Computed values

BiNiLa (F-43m), +1.2% [001]/[110] shear strain
functional: DFT-r2SCAN
lowest zone-center optical phonon frequency (negative if imaginary): 103.7 cm^-1

Sc4TiO8 (C2/m)
functional: DFT-r2SCAN
a: 11.96 Å
b: 3.108 Å
lattice parameter c: 10.13 Å
mass density: 3.735 g/cm3
average distance from each atom to its closest neighbor: 1.996 Å
lattice angle β of the conventional cell: 122.9 deg

In2Cu2NiPdZr2 (P-4m2)
functional: MACE-MPA-0 (machine-learned potential)
lowest zone-center optical phonon frequency (negative if imaginary): 26.83 cm^-1

FeCo5 (P-62m)
functional: HISS
remark: doubtful: the cell isn't fully relaxed
volume: 12 A^3/atom

YScSb (P4/nmm)
functional: HSEsol
bulk modulus B: 80 GPa

RbCl2 (I4/mmm)
functional: DFT-r2SCAN
volume: 35 A^3/atom

Sc3RhZn2 (P4/mmm), on the lattice of Y3RhZn2
functional: DFT-r2SCAN
lowest zone-center optical phonon frequency (negative if imaginary): 61.61 cm^-1

HgCu2GeSe2Te2 (Fmm2)
functional: PET-MAD-S 1.6 (machine-learned potential)
lowest zone-center optical phonon frequency (negative if imaginary): 33.78 cm^-1

Ga2ZrGe (P4/mmm)
functional: DFT-HSE06
lowest zone-center optical phonon frequency (negative if imaginary): -55.14 cm^-1

NiPtRuSi3 (R3m)
functional: optB88-vdW
electronic density of states near the Fermi level (within about 0.2 eV): 0.600 states/eV per atom

Ag2HgSiSeTe3 (Cm)
functional: MS-B86bl
conduction-band effective mass: 0.09 m0

ThTeF2 (Pmmn), -1.6% axial strain in the [001] direction
functional: DFT-PBEsol
remark: without LO-TO splitting
highest Γ-point phonon frequency: 385 cm^-1

GaCdZr4 (I422), +1% axial strain in the [110] direction
functional: HSEsol+SOC
electronic density of states near the Fermi level (within about 0.2 eV): 0.561 states/eV per atom
E_strained − E_unstrained: 0.918 meV atom⁻¹
applied uniaxial stress (σ > 0 for tension): 1.408 GPa

Ba3SiSe4O (R3m)
functional: DFT-r2SCAN
maximum zone-centre phonon frequency ω_max of the modelled cell: 882.9 cm^-1

CsK2Au3Br6 (C2/m)
functional: DFT-r2SCAN
conduction-band effective mass: 0.57 m0

Ca4SeSF4 (C2/m)
functional: DFT-r2SCAN
static dielectric constant ε0: 9